Computed values

O diffusion along the coherent interface of W(001) with TiN(001), near-coincidence 1:1 cell, rotated through 0°, TiN layer under 5.9% and 5.9% in-plane strain by DFT (PBEsol) (remark: the same calculation in r2SCAN missed its lab check; an idealized interface) → substitutional O energy relative to the most stable O site there 1.45 eV, interstitial O energy relative to the most stable O site there 0.00 eV